crystal, symmetry, case, functional, remark, result
GeSiO4, Cmmm, -, PW91, doubtful: it includes the strain energy of another functional's geometry, formation energy -2.17 eV/atom
NiSi2, -, "(111) film, t ≈ 12 Å, outermost Si atoms replaced with V", PBEsol, -, net magnetic moment 0.25 μB/atom
ordered In0.6Al0.4P0.6As0.4, R3m, "(11-20) slab, 6.1 Å thick", PBEsol, -, mean distance to the nearest neighbour 2.445 Å; distance between the film's outermost nuclei 4.884 Å; shortest distance between two atoms 2.323 Å
BN, -, sheet, PBE+D3, -, ionization energy 5.80 eV